With r2SCAN, we obtain for Ba2GeO4 [P21/c] an average Bader volume per Ba atom of 26.2 Å^3, an average Bader volume per Ge atom of 8.5 Å^3 and an average Bader volume per O atom of 18.7 Å^3.